Computed values

With r2SCAN, we obtain for monoclinic Ta5InS8 [C2/m, no. 12] a CIELAB lightness of 67, a CIE 1976 a* coordinate of 2, a CIE 1976 b* coordinate of 1 and a chroma C* of 2.
Calculations on CaRh2B2N [I4/mmm] with r2SCAN yield a CIELAB lightness of 75, a CIE 1976 a* coordinate of 5, a CIE 1976 b* coordinate of 3 and a chroma C* of 5.
Calculations on monoclinic GaInZnMg2 [P21/m, no. 11] with r2SCAN yield a CIELAB lightness of 88, a CIE 1976 a* coordinate of 1, a CIE 1976 b* coordinate of -2 and a chroma C* of 2.
Calculations on Co8MnS8 [Fm-3m] with r2SCAN yield a CIELAB lightness of 79, a CIE 1976 a* coordinate of 1, a CIE 1976 b* coordinate of 0.00 and a chroma C* of 1.
With r2SCAN, we obtain for Sc2Mg3Cu2 [Cmmm] a CIELAB lightness of 87, a CIE 1976 a* coordinate of 0.00, a CIE 1976 b* coordinate of 9 and a chroma C* of 9.
Calculations on tetragonal Cu2Zr3 [P4/mmm, no. 123] with r2SCAN yield a CIELAB lightness of 78, a CIE 1976 a* coordinate of 1, a CIE 1976 b* coordinate of 6 and a chroma C* of 6.
With r2SCAN, we obtain for tetragonal Al4MgSc5 [P4/mmm, no. 123] a CIELAB lightness of 82, a CIE 1976 a* coordinate of -2, a CIE 1976 b* coordinate of 5 and a chroma C* of 6.
Calculations on monoclinic Sn3RhLa [P2/m, no. 10] with r2SCAN yield a CIELAB lightness of 73, a CIE 1976 a* coordinate of 2, a CIE 1976 b* coordinate of 2 and a chroma C* of 2.
Calculations on monoclinic InZnZr [C2/m, no. 12] with r2SCAN yield a CIELAB lightness of 73, a CIE 1976 a* coordinate of 0.00, a CIE 1976 b* coordinate of 2 and a chroma C* of 2.
Calculations on orthorhombic InIr2Ba2 [Immm, no. 71] with r2SCAN yield a CIELAB lightness of 75, a CIE 1976 a* coordinate of 0.00, a CIE 1976 b* coordinate of 1 and a chroma C* of 1.
Calculations on orthorhombic RhP2 [Pnnm, no. 58] with r2SCAN yield a CIELAB lightness of 71, a CIE 1976 a* coordinate of -1, a CIE 1976 b* coordinate of 0.00 and a chroma C* of 1.
Calculations on tetragonal Al2NiV [P4/mmm, no. 123] with r2SCAN yield a CIELAB lightness of 81, a CIE 1976 a* coordinate of -4, a CIE 1976 b* coordinate of 6 and a chroma C* of 7.